First-principles data

| formula | space group | case | method | remark | result |
|---|---|---|---|---|---|
| AuAl2 | Fm-3m, no. 225 | isolated 0.35 nm thick (111) slab, slab of 3 atomic layers cleaved to leave Al 0.87 Å above the underlying Au plane on each face | RPBE on rescaled r2SCAN geometries | not checked against measurements | excess energy with respect to bulk at 0 K 0.488 eV/atom; (E − E_bulk)/A at 0 K (A the nominal surface area) 0.73 J m-2 |
| reaction Rh(EtCp)(cod)* + O* → Rh(EtCp)* + cyclo[CH(O)CH2CH2CHCHCH2CH2CH]* on Rh(211) precovered with 7.9 O per nm² | - | 1.78 nm² cell, cod: 1,5-cyclooctadiene | RPBE//rev-vdW-DF2 | the barrier may be too high, as the path starts above the reactants' lowest state; the layer rearranges into a higher form than its reference, and a lower one may exist; the clean surface was searched harder than the layer; only an estimate, as no saddle converged; it binds differently on the clean surface; the clean surface's cell may differ in width; the clean surface's value is doubtful | ETS(covered) − ETS(clean), both relative to the gas phase 1.03 eV |
| HfO2 | Pca21 | polar orthorhombic structure, axes b < c < a, in shear on (001) along [010], other stresses relaxed | r2SCAN | - | lowest zone-center optical phonon frequency at 10.5% shear strain (negative if imaginary) 2.21 THz |
| (101)-oriented α-cristobalite SiO2 with a single-silanol surface concentration of 4.9 × 10¹⁴ cm⁻² | - | N atom (in a molecule with no bond to the surface; bonded to H and 2 C; accepting an H bond from O) of intact adsorbed HNEt2, coverage 0.61 × 10¹⁴ cm⁻² | r2SCAN ΔSCF on r2SCAN+rVV10 geometries | its lab check passed, but had no case like this; at best metastable, as a reacted form is lower | N 1s BE (vs. E_vac of the adsorbate-free surface, one-point calibration to experiment) 405.21 eV |
| gas-phase reaction e + HfF4(CO) → HfF3(CO) + F⁺ + 2e | - | - | CCSD(T)//ωB97X-D3(BJ) | not checked against measurements | thermochemical onset at 0 K 24.08 eV |
| amorphous In-Zn mixed oxide with a molar In-to-Zn ratio of 1:5 | - | Zn atom (bonded to 4 O at 1.96 to 1.99 Å), no defects, quench #5 | r2SCAN with semicore states | such values missed their lab check; a learned potential made the glass | ⁶⁷Zn NQCC (C_Q) 26.6 MHz |
| Ti(0001) at a terrace loading of 3.4 I/nm² | - | etch step *TiI + *I → TiI2(g) (the Ti is an adatom, and takes I from the terrace), surface unit cell of 1.19 nm² | RPBE//r2SCAN+rVV10 | not checked against measurements; its electronic state is in doubt; r2SCAN+rVV10's magnetism here may be an artefact; the product is barely a minimum | reaction energy excluding product desorption -0.10 eV |
| amorphous In-Ga oxide (In:Ga = 1:2) | - | O atom (bonded to 3 In and 1 Ga; 3.60 Å from the defect) at an O vacancy holding one H (charge -1; as H on metal; the missing O was bonded to 3 Ga; nearest metals Ga at 1.9 Å, Ga at 2.2 Å, Ga at 2.5 Å, Ga at 2.5 Å and Ga at 2.9 Å) | LAK on r2SCAN geometries | such values missed their lab check; a learned potential made the glass; metals trap two of the electrons, and in HSE06 such forms are almost never as stable as charge +1; includes a lasting rearrangement of the glass | nuclear quadrupole coupling constant C_Q of ¹⁷O 2.66 MHz |
| aqueous SiF3-OSi(OH)3 + HF2⁻ reaction (Si–O cleavage, SiO2 cluster model) | - | 1 explicit waters beyond the reactants, c(etchant) = 1 mol/L, associative | ωB97M-V/C-PCM//B3LYP-D4 | this method missed its lab check; with so few waters the separated reactants lie too high, so the etchant seems too reactive | ΔG(separated reactants → reactant complex) at 25 °C 3.0 kJ/mol; Gibbs energy of activation Δ‡G for TS1 measured from the isolated reactants (formation of the Si-F bond, 25 °C) 5.2 kJ/mol; Gibbs free energy of the first intermediate (adduct) relative to the separated reactants at 25 °C -27.8 kJ/mol; G_rel of the second TS (H transfer and Si–F bond formation, 25 °C, zero at the isolated reactants) -0.4 kJ/mol; free energy of intermediate 2 (an adduct) with respect to the isolated reactants at 25 °C 0.8 kJ/mol; ΔG(separated reactants → H-transfer TS3) at 25 °C 17.6 kJ/mol |
| the reaction CH3CH2I* → CH3CHI* + H* on Ir(111) precovered with 7.8 CO per nm² | - | 1.03 nm² cell | harmonic transition-state theory on r2SCAN+rVV10//rev-vdW-DF2 | the same calculation in rev-vdW-DF2 missed its lab check on clean surfaces' barriers; the layer rearranges into a higher form than its reference, and a lower one may exist; an adsorbed state may be short-lived; the barrier may be too high, as the path starts above the reactants' lowest state | common logarithm of the rate constant of the back reaction in s⁻¹ per site, at 300 °C and unit coverages 3.0 |
| bixbyite Y2O3 | - | N–N complex (N_O–N_O), charge -1, spin 1/2, about C2 symmetry, nucleus: N with 4 Y at 2.25 to 2.35 Å, part of the defect and with the most spin, mean of 2 alike | HSE06 | this charge is never the stable one | isotropic part of the nitrogen-14 hyperfine tensor 18.5 MHz; ¹⁴N anisotropic hyperfine constant b (A∥ = a + 2b) 21.7 MHz; ¹⁴N quadrupole coupling constant e²qQ/h 3.70 MHz; η_EFG 0.30; net spin within the atom's Voronoi cell 0.473 electrons; PAW-sphere s spin population of the atom 0.013 electrons |
| non-crystalline Al3O3N | - | reaction Al-O + NH3 → Al-NH2 + H-O of one molecule with one Al-O bond, one representative bond, length 1.86 Å, reacting Al center with 5 O and 1 N neighbors, departing O with 3 Al at 129° and 140° relative to the bond | r2SCAN+rVV10 | not checked against measurements; a learned potential made the glass; other bonds change too; the search is unsure in glasses with a metal; includes a lasting rearrangement of the glass | energy of the pre-reaction complex relative to the gas-phase molecule and the bare glass 2.18 eV |
| TaN | P-6m2, no. 187 | Ga diffusing by the vacancy mechanism, on the N sublattice, in a pair with one N vacancy | r2SCAN | not checked against measurements; may not be converged with the cell's size | binding energy of the solute–vacancy pair (positive values mean binding) 0.88 eV |
| clean (100) surface of TiN | - | surface Ti atom (bonded to 5 N, and to Zn of the adsorbate; 0.1 Å below the adsorbate-free surface's top heavy atom) beside the adsorbed product of the step ZnEt* → Zn* + Et* (earlier: ZnEt2 dissociates at its bond to Et), coverage 0.86 × 10¹⁴ cm⁻² | RPBE ΔSCF on r2SCAN+rVV10 geometries | its lab check passed, but had no case like this; the product may have lower forms | Ti 2p3/2 BE shift from the substrate signal 0.02 eV |
| monolayer hexagonal BN (h-BN), freestanding | - | one impact of a neutral 25 eV Ar atom, incident along the normal, aimed at a point 0.1 Å from the highest B atom, on a line that passes 0.10 Å from B at the top and 1.38 Å from N at the top, slab at 0 K, at the moment of the greatest force on the projectile | PBEsol on r2SCAN geometries | not checked against measurements; one trajectory, not a mean | P.E. w.r.t. the resting slab and a non-interacting projectile 12.49 eV |
| ordered Hf0.5Zr0.5O2 | Pc, no. 7 | Ta–Mg complex (Ta_Hf–Mg_Hf), polar orthorhombic phase, Hf and Zr in alternate (001) planes, charge 0, spin 1/2, about C1 symmetry, nucleus: Ta with 7 O at 1.87 to 2.26 Å, part of the defect, 3.76 Å from the atom with the most spin | DD-PBE0 on HSE06 geometries | - | net spin within the atom's Voronoi cell 0.000 electrons |
| polar o-HfO2 with 6.25% of the cations replaced by Mg and 3.12% of the O sites left vacant as compensation | - | ε = -2% (biaxial), (111) film, Hf30Mg2O62 SQS supercell, uniform P reversal, spacer and polar layers trading places | HSE06 on r2SCAN+rVV10 geometries | - | calculated band gap (at the transition state) 5.63 eV |
| amorphous Ga-Zn mixed oxide with a molar Ga-to-Zn ratio of 1:2 | - | Zn atom (bonded to 4 O; to 5 O without the defect; 3.73 Å from the defect) at interstitial H (charge -1; as H on metal; nearest metals Zn at 1.6 Å, Zn at 1.6 Å, Ga at 3.0 Å, Zn at 3.5 Å and Zn at 3.6 Å) | r2SCAN | not checked against measurements; a learned potential made the glass; usually not the lowest form at this charge; includes a lasting rearrangement of the glass; without the cell's charged background, about 0.2 eV higher per unit of positive charge; with the core hole its sign may differ | Zn 1s binding energy shift without final-state effects, relative to the Zn average in the defect-free film 0.21 eV; Zn 1s BE shift (initial state only, same atom, defective minus pristine) 0.23 eV |
| chd adsorbed on Ru(0001) precovered with 1.3 dmbd per nm² | - | 1.59 nm² cell, chd: 1,3-cyclohexadiene, dmbd: 2,3-dimethylbutadiene | optB88-vdW//rev-vdW-DF2 | the same calculation in rev-vdW-DF2 missed its lab check on clean surfaces | E_ads (negative if bound) -2.09 eV |
| Si(100)-(2×1), with one Cl on each dimer atom | - | etch step Cl(g) → Cl (on the site's own Si and its neighbour Si), with the surface's Si-Si (the named bond) parted (the first reaction of Cl• near the Si-Si dimer bond of (*Si)2(*SiCl)SiCl; doped with As; As in place of a subsurface Si, two bonds from the site), 1.18 nm² cell | r2SCAN+rVV10 | this method missed its lab check on barriers; another bond may react more easily; for very heavy doping, and the dopant's effect is uncertain by about 0.1 eV; no saddle was found; semilocal DFT tends to lower or remove radicals' barriers | energy barrier measured from the path's initial state 0.00 eV |
| wurtzite BeO | P63mc | Li on Be's site, net spin 1 μB at charge 0 and 0 μB at charge -1 | HSE06 | such values missed their lab check | ħΩ (charge 0, 0/-1 configuration coordinate) 75 meV; E_rel (q = -1, from the q = 0 geometry) 1.46 eV; SHR in charge state -1, from the geometry of charge state 0 14; ħΩ (charge -1, 0/-1 configuration coordinate) 99 meV; PL band width W(0 K) for electron capture by the 0 state 0.93 eV |
| Ge(110) surface with each topmost Ge atom bonded to one F atom | - | etch step (*Ge)GeF3 + *Ge-F → *Ge + *Ge + GeF4(g) (GeF4 leaving, with a neighbour's F; once the site has reacted with 2 F2), 1.36 nm² supercell | transition-state theory on HSE06-D3(BJ)//r2SCAN+rVV10 | r2SCAN+rVV10 missed its lab check on barriers | base-10 logarithm of the rate constant k (s⁻¹) for crossing the activation barrier at 25 °C -5.6; base-10 logarithm of the rate constant k (s⁻¹) for crossing the activation barrier at 250 °C 2.3; base-10 logarithm of the rate constant k (s⁻¹) for crossing the activation barrier at 600 °C 6.5 |
| reaction Al(CH3)2Cl* → Al(CH3)2* + Cl* on Al-terminated θ-CuAl2(001) precovered with 2.2 hfac per nm² | - | 1.83 nm² cell, hfac: hexafluoroacetylacetonate | harmonic transition-state theory on RPBE//rev-vdW-DF2 | the layer has a lower arrangement that the search missed; the surface itself rearranges; counts from the reactant's rearranged layer; the top may be too high, as its layer is in a higher form than the reactant's; the search may have missed a lower arrangement of the layer; any barrier to entering the layer is left out; may be too fast, as any rise to the separated fragments isn't counted | log10 of the reactive sticking coefficient at 300 °C, neglecting site blocking by the layer -19.5 |
| amorphous In-Ga mixed oxide with a molar In-to-Ga ratio of 1:1 | - | Ga atom (neighbours O at 1.83, 1.87, 1.87 and 2.29 Å; H at 1.73 Å; nearest metal Ga at 3.09 Å; 1.73 Å from the defect) at an O vacancy holding two H (charge +2; as one H on metal and a hydroxyl; the missing O was bonded to 3 Ga; nearest metals Ga at 1.9 Å, Ga at 2.0 Å, Ga at 2.4 Å, In at 3.3 Å and Ga at 3.3 Å) | r2SCAN | not checked against measurements; a learned potential made the glass; without the cell's charged background, about 0.2 eV higher per unit of positive charge; with the core hole its sign may differ | Ga 1s binding energy shift without final-state effects, relative to the Ga average in the defect-free film 0.80 eV; Ga 1s BE shift (initial state only, same atom, defective minus pristine) 0.73 eV |